Computed values

GaP (gallium(III) phosphide), neutral antisite Ga on the P sublattice (Ga_P), 32-atom cell by r²SCAN (remark: doubtful: the moment doesn't fit the electron count, so bands are partly filled on this k-mesh) → net spin moment of the cell 0.889 μB, largest spin moment on one atom 0.095 μB
In5GaN6 (space group Pmm2, no. 25), neutral N interstitial (N_i), 24-atom cell by PBE (remark: doubtful: the moment doesn't fit the electron count, so bands are partly filled on this k-mesh) → net spin moment of the cell 1.5 μB, largest spin moment on one atom 0.267 μB
Ga8Te2Se5S (space group P3m1, no. 156), Br substituting for Te (Br_Te) (site 2 of 2), 16.7% Br by optB88-vdW (remark: doubtful) → net spin moment of the cell 0.264 μB, largest spin moment on one atom 0.030 μB
In3GaTeSe3 (space group P3m1), Bi substituting for Te, 1 in 4 by PBEsol+D3 (remark: doubtful: the moment doesn't fit the electron count, so bands are partly filled on this k-mesh) → net spin moment of the cell 0.659 μB, largest spin moment on one atom 0.285 μB
rutile magnesium difluoride, neutral Mg vacancy defect (Vac_Mg), 24-atom cell by LDA (remark: doubtful: the moment doesn't fit the electron count, so bands are partly filled on this k-mesh) → net spin moment of the cell 1.062 μB, largest spin moment on one atom 0.167 μB
YSeH (space group P-6m2), Sb substituting for Se, 1 in 8 by r²SCAN → net spin moment of the cell 0.926 μB, largest spin moment on one atom 0.260 μB
ordered Si0.5Ge0.5C (space group P-4m2, no. 115), N substituting for C (N_C) (next to 4 Si), 1 in 16 by r²SCAN (remark: doubtful) → net spin moment of the cell 0.109 μB, largest spin moment on one atom 0.004 μB
AlSb (space group P3m1), Sn substituting for Al, 1 in 18 by PBE (remark: doubtful) → net spin moment of the cell 0.201 μB, largest spin moment on one atom 0.017 μB